With PBEsol+D3(BJ), we obtain for ordered GaTe₀.₅Se₀.₅ (R3m, #160) (remark: without LO-TO splitting) a highest-frequency Γ mode without LO–TO splitting of 305 cm-1.

With PET-OMat-S (machine-learned potential), we obtain for YbGeP2 (P3m1) (remark: doubtful: the cells may differ in a second way, such as a distortion that only some of them made, so their differences needn't come from the stated change; without LO-TO splitting) a highest-frequency Γ mode without LO–TO splitting of 326 cm-1.

With LDA, we obtain for Ge2ZrTiO6 (Pmm2) a calculated min. direct gap of 2.065 eV.

Calculations on Cu₃PSb (P6̄m2, #187) (at 5 GPa) with GGA-PBEsol yield a calculated band-gap energy of 0.00 eV.